DFT results

Crystal; Space group; Case; observed; Theory; Remark; Result
CsCl-type TiFe; -; cobalt-on-iron substitution, doped with 25% cobalt; -; r²SCAN; -; "density of states within about 0.4 eV of the Fermi level 0.527 states/eV per atom; spin polarisation near the Fermi level 29.13 %; net spin moment of the cell 1.133 μB; largest spin moment on one atom 1.198 μB"
orthorhombic W₂MoS₃O₆; Cmmm; -; -; PBEsol; -; density of states within about 0.4 eV of the Fermi level 0.313 states/eV per atom
trigonal ZrTe₂; P3̄m1; bismuth-on-tellurium substitution, -0.75% biaxial strain in the (0001) plane, 1/18 doping; -; PBE+D3(BJ); -; density of states within about 0.4 eV of the Fermi level 0.401 states/eV per atom
tetragonal Ba₂LaCu₃O₆; P4/mmm; rubidium-on-barium substitution, 1-in-4 replacement; -; PBEsol; doubtful; density of states within about 0.4 eV of the Fermi level 0.372 states/eV per atom
orthorhombic HfNbTiGeO₈; P222; -; -; PBEsol; doubtful; "density of states within about 0.4 eV of the Fermi level 0.231 states/eV per atom; spin polarisation near the Fermi level 90.37 %"
trigonal InAlNSb; P3m1; neutral vacancy on the nitrogen sublattice, 36 atoms per supercell; -; vdW-DF-C09; -; density of states within about 0.4 eV of the Fermi level 0.233 states/eV per atom
cubic NaSn₃; Pm3̄m; -; -; WC; -; density of states within about 0.4 eV of the Fermi level 0.450 states/eV per atom
tetragonal ZrAl; P4/mmm; -; -; LDA; -; "density of states within about 0.4 eV of the Fermi level 0.714 states/eV per atom; Drude plasma energy (mean over directions) 5.379 eV; Drude plasma energy (in the basal plane) 5.666 eV; Drude plasma energy (along c) 4.752 eV; resistivity times mean free path, ρλ (mean over directions) 9.456 10⁻¹⁶ Ω m²; resistivity times mean free path, ρλ (in the basal plane) 8.397 10⁻¹⁶ Ω m²"
hexagonal TaMoC₂; P6̄m2; neutral hydrogen interstitial defect, 36 atoms per supercell; -; r²SCAN; -; density of states within about 0.4 eV of the Fermi level 0.459 states/eV per atom
tetragonal FeCo₂Ni; P4/mmm; gold-on-nickel substitution, doped with 12.5% gold; -; PBEsol; -; "density of states within about 0.4 eV of the Fermi level 0.959 states/eV per atom; spin polarisation near the Fermi level -45.47 %; net spin moment of the cell 50.29 μB; largest spin moment on one atom 2.619 μB"
orthorhombic Ag₅CdSn₂; Pmm2; -; -; r2SCAN+D3(BJ); -; density of states within about 0.4 eV of the Fermi level 0.251 states/eV per atom
trigonal Ti₂HfCN₂; P3m1; neutral vacancy on the carbon sublattice, 24 atoms per supercell; -; r²SCAN; -; density of states within about 0.4 eV of the Fermi level 0.354 states/eV per atom
tetragonal Si₂CGe; P4̄m2; -; -; PBE; -; density of states within about 0.4 eV of the Fermi level 0.134 states/eV per atom
trigonal Pd₃AuInSn; P3m1; neutral vacancy on the palladium sublattice (next to 3 Au, 2 In, 3 Pd and 3 Sn), 36 atoms per supercell; -; PBE; -; density of states within about 0.4 eV of the Fermi level 0.398 states/eV per atom
cubic Sc₄C₃N; Pm3̄m; -; -; PBE; -; density of states within about 0.4 eV of the Fermi level 0.577 states/eV per atom
monoclinic WMoTe₄; P2₁/m; -; -; PBE+D3(BJ); -; density of states within about 0.4 eV of the Fermi level 0.335 states/eV per atom
Ba2CaIrO6; Fm-3m; Sr substituting for Ba, 1 in 6; -; vdW-DF2; doubtful; density of states within about 0.4 eV of the Fermi level 0.647 states/eV per atom
rhombohedral Zr₃CN; R3c; neutral oxygen interstitial defect, 30 atoms per supercell; -; LDA; -; density of states within about 0.4 eV of the Fermi level 0.510 states/eV per atom
monoclinic Pt₃Pd₂; C2/m; -; -; PBEsol; doubtful; density of states within about 0.4 eV of the Fermi level 1.500 states/eV per atom
Mg5Al3; C2; Cd substituting for Mg (site 3 of 3), 20% Cd; -; LAK; -; density of states within about 0.4 eV of the Fermi level 0.372 states/eV per atom
Hf4InAlC2; P-6m2; Cd substituting for In, 1 in 4; -; PBE; -; density of states within about 0.4 eV of the Fermi level 0.339 states/eV per atom
orthorhombic Ag₃Cu₃Sn₂; Pmm2; ε_biaxial = -0.75%, strain plane (100) in the ordered-cell basis; -; PBEsol; -; density of states within about 0.4 eV of the Fermi level 0.251 states/eV per atom
Ti₂AlC MAX phase; -; boron-on-carbon substitution, 1-in-8 replacement; -; rSCAN; -; density of states within about 0.4 eV of the Fermi level 0.374 states/eV per atom
face-centered cubic Cu; -; -; plasma energy 8.88 eV (Drude fit to measured dielectric function); PW91; -; "density of states within about 0.4 eV of the Fermi level 0.311 states/eV per atom; Drude plasma energy (mean over directions) 9.093 eV; resistivity times mean free path, ρλ (mean over directions) 6.764 10⁻¹⁶ Ω m²"
hexagonal Na₆HgSb; P6̄m2; -; -; PBE+D3; -; density of states within about 0.4 eV of the Fermi level 0.359 states/eV per atom
orthorhombic W₂MoSi₆; Fmmm; neutral vacancy on the tungsten sublattice, 27 atoms per supercell; -; BLYP; -; density of states within about 0.4 eV of the Fermi level 0.164 states/eV per atom
hexagonal TaMoS₂Se₂; P6̄m2; bismuth-on-tantalum substitution, 1-in-4 replacement; -; r2SCAN+rVV10; -; density of states within about 0.4 eV of the Fermi level 0.206 states/eV per atom
hexagonal Mn₅Si₃; -; cobalt-on-manganese substitution (8-fold site), doped with 10% cobalt; -; PBE; -; "density of states within about 0.4 eV of the Fermi level 0.948 states/eV per atom; spin polarisation near the Fermi level -20.79 %; net spin moment of the cell 19.26 μB; largest spin moment on one atom 2.689 μB"
monoclinic HfZr₄C₂N₃; Cm; -; -; PBEsol; -; density of states within about 0.4 eV of the Fermi level 0.248 states/eV per atom
orthorhombic Ti₂ZrNbO₈; C222; -; -; PBE; -; "density of states within about 0.4 eV of the Fermi level 0.351 states/eV per atom; spin polarisation near the Fermi level 39.80 %; largest spin moment on one atom 0.239 μB"
NiSi2; Fm-3m; neutral Si-on-Ni antisite, 24-atom cell; -; PBE; -; density of states within about 0.4 eV of the Fermi level 0.293 states/eV per atom
Ti₂AlN MAX phase; -; gallium-on-aluminum substitution, doped with 25% gallium; -; TPSS; -; density of states within about 0.4 eV of the Fermi level 0.436 states/eV per atom